DFT results

amorphous oxide with a metal composition of In:Ga:Zn = 4:1:1, O atom (bonded to 3 In and 1 Ga; 2.52 Å from the defect) at interstitial H (charge -1; as a hydroxyl; nearest metals Zn at 2.3 Å, In at 2.6 Å, In at 2.6 Å, Zn at 2.9 Å and In at 3.0 Å); r2SCAN (remark: not checked against measurements; a learned potential made the glass; it may ionize in a larger cell; metals trap two of the electrons, and in HSE06 such forms are almost never as stable as charge +1; without the cell's charged background, about 0.2 eV higher per unit of positive charge; with the core hole its sign may differ); initial-state ΔBE(O 1s) vs. the O mean in the defect-free film 0.47 eV; O 1s binding energy shift in the initial-state approximation, relative to the same atom without the defect -0.04 eV
amorphous InGaO_x (In/Ga = 1/1), O atom (bonded to 2 In and 1 Ga; 2.14 Å from the defect) at interstitial H (charge -1; as a hydroxyl; nearest metals In at 2.4 Å, Ga at 2.6 Å, In at 2.8 Å, Ga at 3.1 Å and Ga at 3.3 Å); r2SCAN (remark: not checked against measurements; a learned potential made the glass; metals trap two of the electrons, and in HSE06 such forms are almost never as stable as charge +1; without the cell's charged background, about 0.2 eV higher per unit of positive charge; with the core hole its sign may differ); initial-state ΔBE(O 1s) vs. the O mean in the defect-free film -0.81 eV; O 1s binding energy shift in the initial-state approximation, relative to the same atom without the defect -1.09 eV